Computed values

r²SCAN run on hexagonal Re (P6_3/mmc), under uniaxial tension along [0001], all other stress components relaxed (remark: in r2SCAN the structure is unstable, or nearly so, even before it's strained) finished: spacing of the Re-Re neighbours stretched most by the load at 12.5% strain in tension = 2.953 Å, spacing of the Re-Re neighbours stretched most by the load at 15% strain in tension = 2.998 Å, spacing of the Re-Re neighbours stretched most by the load at 17.5% strain in tension = 3.043 Å, spacing of the Re-Re neighbours stretched most by the load at 20% strain in tension = 3.089 Å, spacing of the Re-Re neighbours stretched most by the load at 22.5% strain in tension = 3.135 Å, spacing of the Re-Re neighbours stretched most by the load at 25% strain in tension = 3.181 Å